Computed values

According to HSE06 at r²SCAN's lattice, N on Si's site next to S on Si's site in diamond cubic Si (Fd-3m) (charge 0, C3v symmetry) has a mean distance from N to 3 Si neighbours (for the defect's N, 64-site cell, one k-point) of 1.829 Å and a mean distance from S to 3 Si neighbours (for the defect's S, 64-site cell, one k-point) of 2.312 Å.